First-principles data

According to r2SCAN, hexagonal Mo2ZrN3 (P6_322, hexagonal) (under biaxial strain of -2.4% in the (11-20) plane) has a density of states within about 0.4 eV of the Fermi level of 0.388 states/eV per atom.